At the r2SCAN+rVV10 level, single Cu atom on suspended graphene with a hexavacancy (one C6 ring missing) whose 6 rim atoms are each saturated with one F (adatom at its adsorption site, supercell with 72 sheet atoms) shows a work function (on the atom's side) of 4.12 eV. According to GGA-PBEsol, the (3̄11) twin domain boundary in β-Ga₂O₃ (remark: not checked against measurements) has a grain boundary energy of 0.951 J/m². According to r²SCAN, an O atom (bonded to 1 In, 1 Ga and 2 Zn; 3.61 Å from the defect) at interstitial H (charge +1; as a hydroxyl; nearest metals Ga at 2.4 Å, In at 2.6 Å, Ga at 2.8 Å, Ga at 2.9 Å and Zn at 3.0 Å) in amorphous InGaZnO4 (remark: such values missed their lab check; a learned potential made the glass; includes a lasting rearrangement of the glass) has a quadrupole coupling C_Q of ¹⁷O of 2.31 MHz and a field-gradient asymmetry η of 0.64. At the rev-vdW-DF2 level, the cleavage of cyclo[C(CH₂CH₃)(SiH₃)CHCHCHCH]* into (EtCp)* and SiH₃* on the Ru/Si-terminated (110) facet of RuSi (structure type CsCl) (remark: not checked against measurements) shows a reaction energy (each species adsorbed separately) of -0.01 eV. At the harmonic transition-state theory on optB88-vdW//rev-vdW-DF2 level, the surface reaction CH₃C(CH)OH_ads → CH₂C(CH)OH_ads + H_ads on single-crystal Ni(111) (remark: the same calculation in rev-vdW-DF2 missed its lab check on barriers) shows a log10 of the forward rate constant in s⁻¹ (200 °C) of 5.8, a log10 of the forward rate constant in s⁻¹ (300 °C) of 7.0, a log10 of the forward rate constant in s⁻¹ (400 °C) of 7.8 and a log10 of the backward rate constant in s⁻¹ (300 °C, per site at unit coverages) of 6.5. According to HSE06 on r2SCAN geometries, an In atom (bonded to 5 O; 3.01 Å from the defect) at interstitial H (charge +1; as a hydroxyl; nearest metals Zn at 2.5 Å, In at 2.6 Å, Ga at 2.6 Å, In at 2.7 Å and In at 3.0 Å) in amorphous multicomponent oxide with In, Ga and Zn cations in a mole ratio of 4:1:1 (remark: such values missed their lab check, which had only other elements; a learned potential made the glass) has a quadrupole coupling C_Q of ¹¹⁵In of -304 MHz. At the r2SCAN-D4//PBE0-D3(BJ) level, the gas-phase reaction Al(Me-amd)(CH3)2 → Al(CH3)2 + Me-amd (Me-amd: N,N'-dimethylacetamidinate) (remark: not checked against measurements) shows a reaction enthalpy at 298 K of 473.3 kJ/mol. According to r2SCAN + dilute-defect thermodynamics with r2SCAN vibrations, Zr vacancy in Zr2Si [I4/mcm] (remark: this method missed its lab check on diffusion in compounds; uses lower magnetic states in which it wasn't relaxed) has a log10 of the equilibrium concentration per lattice site at 400 °C (stoichiometric crystal) of -27.1, a log10 of the equilibrium concentration per lattice site at 400 °C (0.2 at.% excess Si) of -22.0 and a log10 of the equilibrium concentration per lattice site at 400 °C (0.2 at.% excess Zr) of -34.1. According to r²SCAN, the Cl-for-O substitution in amorphous In-Zn oxide with 1 In to every 5 Zn (charge +1, as a chloride ion, with Cl bonded to Zn at 2.37 Å, Zn at 2.42 Å, Zn at 2.42 Å, Zn at 2.51 Å, Zn at 2.84 Å) (remark: a learned potential made the glass) has a highest harmonic wavenumber of the defect's atoms, with the host held of 267 cm-1 and a Bader charge of that Cl of -0.65 e. According to transition-state theory on rev-vdW-DF2//r2SCAN+rVV10, the reaction RuO4 → RuO3* + O* at a full inhibitor layer of iodoethane (bound by EtI → C2H5* + I*; 2.7 per nm²), less one molecule per cell, on bare Cu(111) surface (1.48 nm² supercell, gas pressure 10 Pa) (remark: not checked against measurements; with estimated vibrations) has a Arrhenius activation energy of the reaction from the adsorbed state (250 °C) of 0.76 eV, a log10 of the rate constant of the reaction from the adsorbed state in s⁻¹ (250 °C) of 5.9, a log10 of the reverse rate constant in s⁻¹ (250 °C) of 10.2 and a log10 of the forward rate per site in s⁻¹, ignoring the reverse reaction (250 °C) of 4.2. At the B2GP-PLYP-D3(BJ)//ωB97X-D3(BJ) level, electron ionization of gaseous Ni(CO)(N₂) with neutral loss of Ni(N₂) to leave CO⁺ and 2 free electrons (remark: not checked against measurements) shows a thermochemical threshold energy at 0 K of 16.65 eV. At the RPA@PBEsol//r2SCAN+rVV10 level, H₂S adsorbed on hydroxylated wurtzite ZnO(0001) with 5.6 bridging OH per nm² (0.92 intact molecules per nm²) (remark: not checked against measurements; the slab has an unscreened polarization field; at best metastable, as a reacted form is lower in r2SCAN+rVV10; a bond of the surface opens) shows an adsorption energy (negative if bound) of -0.21 eV. According to r2SCAN+rVV10, wurtzite ZnO with Al on 8.33% of the cation sites and compensating vacancies on 4.17% of the cation sites (stress-free, one quasi-random Zn42Al4O48 cell) has a volume per cation site of 23.05 Å³, a c/a ratio of 1.602 and a mean internal parameter u of 0.3813. At the PBEsol ΔSCF on r2SCAN+rVV10 geometries level, a surface Si atom (bonded to 3 Si, and to N of the adsorbate; 0.5 Å below the adsorbate-free surface's top heavy atom) beside intact adsorbed N2H4 on bare Si(100), with buckled dimers (p(2×2)) (coverage 0.85 per nm²) (remark: at best metastable, as a reacted form is lower) shows a core-level Si 2p3/2 binding energy (from the vacuum level of the adsorbate-free surface, calibrated to one measured line) of 104.98 eV and a core-level Si 2p3/2 binding-energy shift (relative to the substrate's own line) of 0.64 eV. At the HSE level, polar orthorhombic (Pca21) Hf0.5Zr0.5O2 with Sn on 6.25% of the cation sites (stress-free, one quasi-random Hf15Zr15Sn2O64 cell, single domain, axis 1 the long one and 3 along the polarization as counted from fluorite) (remark: not checked against measurements) shows an elastic constant C11 of 297 GPa, an elastic constant C22 of 400 GPa, an elastic constant C33 of 388 GPa, an elastic constant C23 of 120 GPa, an elastic constant C13 of 69 GPa and an elastic constant C12 of 111 GPa. At the r2SCAN+rVV10 with HSE06 band edges level, N substituting for Sb in aluminum antimonide [F4̄3m] (remark: unreliable, as a larger cell changes the relaxation energy greatly) shows a mean phonon energy (hole capture at charge -1) of 32 meV. According to r2SCAN+rVV10, wurtzite AlN with Be on 8.33% of the cation sites and O on 8.33% of the anion sites (stress-free, one quasi-random Al44Be4N44O4 cell, uniform polarization reversal through the layered hexagonal structure) has a volume per cation site (at the transition state) of 19.12 Å³, a c/a ratio (at the transition state) of 1.287 and a computed band gap (at the transition state) of 3.95 eV. At the transition-state theory on optB88-vdW//r2SCAN+rVV10 (no better than guessing on published processes) level, the initial uptake of MoCl5 after the inhibitor trimethoxy(phenyl)silane (100 Pa; a layer with a one-molecule gap in each cell wherever it stays) on pristine W(110) compared with an amorphous Si₃N₄ surface carrying 4.3 NH₂ and 4.3 NH groups per nm² (precursor pressure of 10 Pa) (remark: r2SCAN+rVV10 missed its lab check on sticking probabilities; first steps on ideal surfaces, not a film's selectivity; one patch of a glass that a learned potential made; the slab has a lower form; this approach missed its lab check on selectivity; uptake on Si3N4 may be too high; uptake on W(110) may be too high) shows a log10 of the uptake rate on W(110) over that on Si3N4 (250 °C) of 0.0, a log10 of the uptake rate on W(110) over that on Si3N4 (400 °C) of 0.0 and a log10 of the uptake rate on W(110) over that on Si3N4 (550 °C) of 0.4. According to ωB97M-V/SMD//B3LYP-D4 with 12 explicit outer waters and a learned potential's vibrations, the aqueous conversion of [Ce(HO2)(OH)(H2O)5]⁺ (dodecahedral, doublet, ligand bound by 1 O and 1 OH, protonated at coordinated O) to [Ce(HO2)(OH)(H2O)4]⁺ (pentagonal bipyramidal, doublet, ligand bound by 1 O and 1 OH, protonated at coordinated O) (balanced by liquid water; ligand, in any protonation state: peroxide) (remark: not checked against measurements; unsure by about 10 kJ/mol) has a standard Gibbs energy change at 25 °C of 16.0 kJ/mol. At the r2SCAN+rVV10 level, a free-standing (001) film of 6 cation layers cut from monoclinic (P21/c) HfO2 (with 3 H2O taken up on each face per 26 Å² cell) (remark: the same calculation in HSE06 missed its lab check; some molecules are loosely bound and turn easily; sensitive to the arrangement of H; the k-mesh can miss a band edge) shows an ionisation energy (from the bulk band edge, mean of both faces) of 7.01 eV. At the transition-state theory on r2SCAN-D4//PBE0-D3(BJ) level, the gas-phase reaction AsH2(tBu) + H2O → AsH(tBu)(OH) + H2 (remark: not checked against measurements; the barrier from the reactants' complex may be much higher) shows a log10 of the rate per molecule in s⁻¹ under 100 Pa of the co-reactant (200 °C) of -21.0, a log10 of the rate per molecule in s⁻¹ under 100 Pa of the co-reactant (300 °C) of -16.9 and a log10 of the rate per molecule in s⁻¹ under 100 Pa of the co-reactant (400 °C) of -14.0. At the binary-encounter-Bethe (BEB) theory on Hartree-Fock orbitals with an ωB97M-V threshold level, gaseous BH3(NH3) (name: amminetrihydridoboron) (remark: not checked against measurements) shows a total electron-impact ionization cross section at 12 eV of 0.391 Å², a total electron-impact ionization cross section at 15 eV of 1.31 Å², a total electron-impact ionization cross section at 20 eV of 2.68 Å², a total electron-impact ionization cross section at 30 eV of 4.79 Å², a total electron-impact ionization cross section at 50 eV of 6.31 Å² and a total electron-impact ionization cross section at 70 eV of 6.55 Å². At the r2SCAN ΔSCF level, an O atom (neighbours Zn at 2.10 Å (which has 5 O), In at 2.20 Å (5 O), In at 2.27 Å (5 O), In at 2.33 Å (6 O); 2.66 Å from the defect) at an O vacancy (charge +2; the missing O was bonded to 2 In and 2 Zn; nearest metals Zn at 2.5 Å, Zn at 2.5 Å, In at 2.5 Å, In at 3.0 Å and Zn at 3.1 Å) in amorphous multicomponent oxide with In, Ga and Zn cations in a mole ratio of 2:1:3 (remark: not checked against measurements; a learned potential made the glass; without the cell's charged background, about 0.2 eV higher per unit of positive charge) shows a core-level O 1s binding-energy shift (relative to its element's mean in the defect-free film) of -0.01 eV. At the ωB97M-V//r2SCAN+rVV10 level, the reaction O-H* + HfCl4 → O-HfCl3* + HCl at a full inhibitor layer of trimethoxy(phenyl)silane (bound by SiPh(OMe)3 + H* → SiC8H11O2* + CH4O; 2.1 per nm²) on amorphous SiO2 with 4.1 OH per nm² (1.45 nm² cell) (remark: not checked against measurements; one patch of a glass that a learned potential made; the slab has a lower form) shows a transition-state energy (relative to the separated reactants) of -0.78 eV, an activation barrier (from the adsorbed state) of 0.86 eV, a shift of the transition-state energy by the inhibitor (inhibited less uninhibited surface, each at its best site) of -0.07 eV, a reaction energy (from the separated reactants to the adsorbed products) of -1.13 eV and a reaction energy (from the separated reactants to the separated products) of -0.77 eV. According to r²SCAN, the Rh2Si-terminated MnP-type RhSi(101) / 7.7 Cl atoms per nm² / Rh2Si-terminated MnP-type RhSi(101) junction (listed bottom first, close-packed rows parallel across the junction, the two leads twinned) (remark: an idealized interface) has a mean Bader charge of the interlayer's Cl atoms of -0.61 e, a shortest Cl-Si distance of 2.18 Å and a shortest Cl-Rh distance of 2.43 Å. According to LAK with a full core hole on r2SCAN geometries, an O atom (neighbours Ga at 1.82 Å (which has 4 O), In at 2.08 Å (5 O), In at 2.13 Å (5 O)) in amorphous InGaO_x (In/Ga = 3/1) (non-defective cell, melt-quench realization 3, spectrum broadened by 1 eV, photon energies calibrated using the experimental ZnO peak) (remark: such values missed their lab check; a learned potential made the glass) has an onset of the O K-edge absorption (where the cross-section reaches 0.25 Mb) of 531.54 eV, a centroid of the O K-edge absorption (over 528 to 548 eV) of 538.60 eV, a peak energy of the O K-edge absorption (1st of 2 peaks) of 534.3 eV and a peak energy of the O K-edge absorption (2nd of 2 peaks) of 539.4 eV. At the ωB97M-V//ωB97X-D3(BJ) level, gaseous NiCl(SMe2) (name: chloro(dimethyl sulfide)nickel) (remark: not checked against measurements) shows an adiabatic ionization energy of 7.82 eV. At the ωB97M-V/SMD//B3LYP-D4 with 12 explicit outer waters level, the aqueous half-reaction [Pd(OH)2(H2O)4]²⁺ + 2 e⁻ ⇌ [Pd(OH)2(H2O)2] + 2 H2O (remark: the method's mean absolute error on like measurements is 0.19 V; a structure keeps a stray imaginary mode) shows a standard reduction potential vs SHE of 1.50 V. According to rev-vdW-DF2//r2SCAN+rVV10, (1-ethyl-1,4-cyclohexadiene)(ethylbenzene)ruthenium adsorbed on a full inhibitor layer of aniline (bound by aniline → C6H6N* + ½ H2; 1.9 per nm²), less one molecule per cell, on bare Ru(0001) surface (in-plane cell area 1.57 nm²) (remark: not checked against measurements) has a molecular adsorption energy (negative if bound) of -2.49 eV. According to PBEsol + Boltzmann transport with a constant mean free path, the lanthanum nickel iodide La₂Ni₂I [P6̄m2] (r2SCAN-relaxed structure) (remark: the same calculation in r2SCAN missed its lab check; without dispersion, so weakly bound layers or chains may lie too far apart; the mean Hall coefficient's sign depends on the scattering that is assumed; so anisotropic that a polycrystal's value can lie far from the mean) has an ordinary weak-field Hall coefficient at 295 K (negative if electron-like) (field along a) of -2.83 ×10⁻¹⁰ m³/C, an ordinary weak-field Hall coefficient at 295 K (negative if electron-like) (field along c) of 7.70 ×10⁻¹⁰ m³/C and an ordinary weak-field Hall coefficient at 295 K (negative if electron-like) (averaged over directions) of 0.684 ×10⁻¹⁰ m³/C. According to CCSD(T)//ωB97X-D3(BJ), dissociative electron ionisation of an isolated MoO₂(OH)₂ molecule into MoO₂(OH)⁺, neutral OH and 2 outgoing electrons (remark: not checked against measurements; some of this molecule's thresholds have a large triples correction) has a thermochemical threshold energy at 0 K of 13.53 eV. At the DFT-LDA level, wurtzite-type GaN doped with beryllium on 4.17% of the cation sites and oxygen on 4.17% of the anion sites (fully relaxed, single Ga₄₆Be₂N₄₆O₂ SQS) (remark: not checked against measurements) shows a longitudinal sound speed along c at open circuit of 8.16 km/s.